Calculated properties

Calculations on BeGeP₂ (Cm) with DFT-PBE yield a mean atomic volume of 17.9 Å³/atom. With PBE+D3, we obtain for a neutral In interstitial in In2PAs (P3m1) (32-atom cell, from the pure elements) (remark: doubtful: it includes the strain energy of another functional's geometry) a defect formation enthalpy ΔH_f of 2.13 eV.